rev-vdW-DF2 gives Mo((CH3)3CN)(N(CH3)2) adsorbed on Si-terminated hexagonal MoSi2(10-11) a longest Mo–N bond in the adsorbed species of 2.24 Å and a longest C–N bond in the adsorbed species of 1.52 Å.